YScNi (P2_1/m) was studied in r2SCAN, where its intrinsic resistivity at 300 K equals 141.1 μΩ cm.
Within r2SCAN, Ti4SiN3 (P6_3/mmc) is found to have an intrinsic resistivity at 300 K of 36.9 μΩ cm.
Hf5TaC6 (C2/m) was studied in r2SCAN, where its intrinsic resistivity at 300 K equals 14.1 μΩ cm.
Y3PtAl3Ge2 (P-62m) was studied in r2SCAN, where its intrinsic resistivity at 300 K equals 77.2 μΩ cm.
ZnTi4N3 (P63/mmc) was studied in r2SCAN, where its intrinsic resistivity at 300 K equals 67.4 μΩ cm.
Ti2Cu (I4/mmm) was studied in r2SCAN, where its intrinsic resistivity at 300 K equals 26.8 μΩ cm.
Within r2SCAN, Tm4HgS2 (Cmcm) is found to have an intrinsic resistivity at 300 K of 69.1 μΩ cm.
Within r2SCAN, Mg2InN (P6_3/mmc) is found to have an intrinsic resistivity at 300 K of 41.8 μΩ cm.
YRuCu (Imma) was studied in r2SCAN, where its intrinsic resistivity at 300 K equals 25.1 μΩ cm.
Sc3Zr2N4 (C2/m) was studied in PBEsol, where its intrinsic resistivity at 300 K equals 35.3 μΩ cm.
Zr2N (P4_2/mnm) was studied in PBEsol, where its intrinsic resistivity at 300 K equals 22.4 μΩ cm.
Within r2SCAN, Tb5As4S (I4/m) is found to have an intrinsic resistivity at 300 K of 19.4 μΩ cm.
BaPdGe (P213) was studied in PBEsol, where its intrinsic resistivity at 300 K equals 52.3 μΩ cm.
Fe3Al2Si4 (Cmcm) was studied in r2SCAN, where its intrinsic resistivity at 300 K equals 18.4 μΩ cm.
Zr3Tc2Zn (P4/mmm) was studied in r2SCAN, where its intrinsic resistivity at 300 K equals 21.4 μΩ cm.
Within r2SCAN, Mg3TiNi2 (Fd-3m) is found to have an intrinsic resistivity at 300 K of 30.5 μΩ cm.